First-principles data

Formula & Space group & System & Method & Calculated energy gap [eV] \\
\hline
TiAg2Al5 intermetallic & I4/mmm, #139 & at the lattice parameters of TiCo2Al5 & WC & 0.0 \\
CdClI & P2_1/m, #11 & - & TASK & 4.0 \\
strontium molybdenum sulfide (SrMoS4) & I4_1/amd, #141 & (001)-plane biaxial strain: +1.5% & HSE06 hybrid DFT & 1.9 \\
Na2LiSbS4 & I-4, #82 & at the lattice parameters of Na2LiSbSe4 & WC & 2.0 \\